DFT results

Compound, System, Functional, Remark, ⁶⁷Zn quadrupolar coupling constant C_Q [MHz]
amorphous Ga-Zn oxide (Ga:Zn = 1:2), "Zn atom (bonded to 4 O; 3.48 Å from the defect) at an O vacancy (charge 0; the missing O was bonded to 1 Ga and 2 Zn; nearest metals Ga at 1.5 Å, Zn at 1.5 Å, Zn at 2.1 Å, Ga at 3.2 Å and Zn at 3.4 Å)", HSE06 on r2SCAN geometries, such values missed their lab check; a learned potential made the glass, 13.6